Calculated properties

* NaK2BP2 (C2/m), neutral vacancy on the Na sublattice (VNa), 36-atom cell: r2SCAN+rVV10 (remark: doubtful) total spin magnetic moment of the cell 0.471 μB, maximum local spin moment 0.043 μB
* thortveitite (Sc2Si2O7) (C2/m), Se substituting for Sc, 1 in 8: PBEsol+U total spin magnetic moment of the cell 0.999 μB, maximum local spin moment 0.482 μB